DFT-HSE06 predicts that orthorhombic Ag₃LaMg₃Y₂ (space group Amm2) (remark: doubtful: it includes the strain energy of another functional's geometry) has a MgLaAg–MgYAg mixing energy (P6̄2m endmembers as reference) of 4.759 meV atom⁻¹.